According to PBEsol, Li2SnGeBr6 (R3) has a formation energy from the elements of -1.14 eV/atom.
According to PET-OMAD-S+D3(BJ) (machine-learned potential), KGaGeSe$_{3}$S (P1) has a formation energy from the elements of -0.64 eV/atom.
At the PET-OMAD-S (machine-learned potential) level, CaGa$_{2}$Se$_{2}$Te$_{2}$ (Cccm) shows a formation energy from the elements of -0.82 eV/atom.
At the MACE-MPA-0 (machine-learned potential) level, Cu4ZrS4 (I-42m) shows a formation energy from the elements of -0.62 eV/atom.
At the LDA level, BaMnSb (P4/nmm) (remark: not the ground state; doubtful: it includes the strain energy of another functional's geometry) shows a formation energy from the elements of -0.25 eV/atom.
According to r²SCAN, SrMgZnIn2 (I-4m2) has a formation energy from the elements of -0.35 eV/atom.
According to rSCAN, MgRhZn (I4mm) (remark: doubtful: it includes the strain energy of another functional's geometry) has a formation energy from the elements of -0.44 eV/atom.
At the PET-OMat-S (machine-learned potential) level, CuBiTiS$_{4}$ (Imma) shows a formation energy from the elements of -0.69 eV/atom.
At the AM05 level, Al$_{3}$BP$_{3}$As (Pmm2) (remark: doubtful: it includes the strain energy of another functional's geometry) shows a formation energy from the elements of -0.27 eV/atom.
According to TM, V$_{6}$AlSn (Amm2) has a formation energy from the elements of -0.17 eV/atom.
At the PBEsol level, Zr$_{3}$CoNi$_{2}$Zn$_{3}$ (P$\bar{6}$2m) shows a formation energy from the elements of -0.40 eV/atom.
At the SevenNet-l3i5 (machine-learned potential) level, TaV2C2 (Immm) shows a formation energy from the elements of -0.58 eV/atom.
At the PET-OMAD-S (machine-learned potential) level, Cs$_{2}$AuBi (Cmcm) shows a formation energy from the elements of -0.42 eV/atom.
According to AM05, IrTaO$_{4}$ (I4$_{1}$md) (remark: doubtful: it includes the strain energy of another functional's geometry) has a formation energy from the elements of -1.79 eV/atom.
According to MS2, ordered LiSe$_{0.75}$S$_{0.25}$ (P3m1) has a formation energy from the elements of -0.98 eV/atom.
At the PBEsol level, B$_{4}$PAsSb$_{2}$ (Pmm2) shows a formation energy from the elements of 0.16 eV/atom.
At the LDA level, Ba$_{6}$In$_{2}$ON (Fm$\bar{3}$m) (remark: doubtful: it includes the strain energy of another functional's geometry) shows a formation energy from the elements of -0.95 eV/atom.
According to LDA, TaNbCSe2 (P3m1) has a formation energy from the elements of -0.88 eV/atom.
According to PBEsol, WNb3C4 (P-6m2) has a formation energy from the elements of -0.20 eV/atom.
At the HSE06 level, GeSi$_{8}$C (R3m) shows a formation energy from the elements of 0.22 eV/atom.
According to HSE06, YWO4 (Cmmm) has a formation energy from the elements of -2.62 eV/atom.
According to r²SCAN, La$_{2}$GaNiB$_{2}$N$_{2}$ (P$\bar{4}$m2) has a formation energy from the elements of -1.00 eV/atom.
According to PBEsol, ZnCd$_{5}$Te$_{6}$ (P31m) has a formation energy from the elements of -0.38 eV/atom.
At the PBEsol level, RbAgTe (P$\bar{6}$m2) shows a formation energy from the elements of -0.60 eV/atom.
According to r²SCAN+SOC, Ba$_{2}$P (I4$_{1}$/amd) has a formation energy from the elements of -0.98 eV/atom.
According to BEEF-vdW, LiYPdGe (F$\bar{4}$3m) has a formation energy from the elements of -0.70 eV/atom.
At the PBEsol level, Ca$_{2}$AuAg (Fm$\bar{3}$m) shows a formation energy from the elements of -0.52 eV/atom.
According to MS1, ordered YSi$_{0.75}$Ge$_{0.25}$ (Cm) has a formation energy from the elements of -0.84 eV/atom.
According to HSE06, SnZnSe2 (Pmmn) (remark: doubtful: it includes the strain energy of another functional's geometry) has a formation energy from the elements of -0.53 eV/atom.
At the MACE-MPA-0+D3(BJ) (machine-learned potential) level, YBiO$_{2}$I$_{2}$ (P4mm) shows a formation energy from the elements of -2.16 eV/atom.
At the r²SCAN level, ordered ZnSe$_{0.75}$Te$_{0.25}$ (Pmm2) (remark: doubtful: it includes the strain energy of another functional's geometry) shows a formation energy from the elements of -0.58 eV/atom.
According to LDA, ordered Hf$_{0.5}$Zr$_{0.5}$Al (Amm2) has a formation energy from the elements of -0.44 eV/atom.